compound & space group & case & theory & remark & result \\
\hline
triclinic bismuth orthoniobate & - & - & r2SCAN meta-GGA & - & magnetic moment 0.0 μB/atom \\
gallium orthovanadate & Cmcm & - & HSE06 hybrid DFT & - & formation energy -2.2 eV/atom \\
InO$_{6}$RuSr$_{2}$ & R$\bar{3}$ & - & r2SCAN meta-GGA & - & volume 13 Å³/atom \\
BiOSe & I4/mmm & - & r2SCAN meta-GGA & - & magnetic moment 0.0 μB/atom \\
nickel(IV) oxide & Pnma & - & HSE06 hybrid DFT & - & calculated band gap 2.1 eV \\
Bi$_{16}$Se$_{3}$ & R$\bar{3}$m & - & r2SCAN+D4 & - & formation energy -0.1 eV/atom \\
yttrium selenide fluoride & Cmcm & - & the study of doping limits (r2SCAN, against HSE06's band edges) & - & n-type doping limit below the conduction-band bottom -0.12 eV; p-type doping limit above the valence-band top 0.11 eV \\
Zr2TiC2 & P-3m1 & (10-13) surface & r2SCAN+rVV10 & - & work function 3.5 eV \\
N$_{6}$Sc$_{2}$W$_{3}$ & Cm & - & r2SCAN meta-GGA & - & calculated least direct gap 0.59 eV \\
LaBi2Cu3O3S3 & Pmmn & interstitial H & r2SCAN, against HSE06's band edges & - & defect's donor level, below the conduction-band bottom 0.85 eV; defect's acceptor level, above the valence-band top 1.29 eV; defect's deepest level, from the nearer band edge 0.85 eV; formation energy of interstitial H⁺ at the valence-band top 0.73 eV \\
NbOs & P4/mmm & - & r2SCAN meta-GGA & - & bulk modulus 281 GPa \\
Bi$_{2}$Hf$_{2}$N & I4/mmm & - & vdW-DF-cx & - & density 10.71 g/cm³; energy above competing phases 388 meV/atom; states at Fermi level 0.38 per eV per atom \\
(01$\bar{1}$2) AuInSe$_{2}$ surface & R$\bar{3}$m & slab: large & RPBE & relaxed again to a volume 9% larger than its try's & adsorption energy of H by RPBE 0.61 eV; adsorption energy of OOH by RPBE 4.53 eV; adsorption energy of H less that of OOH by RPBE -3.92 eV \\
C$_{2}$In$_{2}$TaV$_{2}$ & P$\bar{3}$m1 & - & DFT (PBEsol) & - & volume 14 Å³/atom \\
(001) H$_{2}$O$_{4}$ScTl surface & Pm & - & r2SCAN+rVV10 & may be polar & surface energy 0.6 J/m2 \\
HfO2 & Pca21 & N on O's site & the study of a defect (r2SCAN, along one configuration coordinate) & - & defect's Huang-Rhys factor 24.6; room-temperature width of the acceptor's emission band 0.71 eV \\